| Crystal | System | Method | Remark | net atomic charge on the attacked As (Bader) [e] | q<sub>Bader</sub>(leaving Se) [e] | Bader charge of the molecule-derived Cl [e] | AIM charge on the hydrogen atom being transferred [e] |
|---|---|---|---|---|---|---|---|
| amorphous As2Se3 | reaction As-Se + HCl → As-Cl + H-Se of one molecule with one As-Se bond, at one 2.4 Å bond picked as typical, with the attacked As bonded to 3 Se, and the leaving Se to 1 Se and 1 As at an angle of 97° to the bond, in the product | r2SCAN+rVV10 | a learned potential made the glass | 0.76 | 0.02 | -0.49 | -0.02 |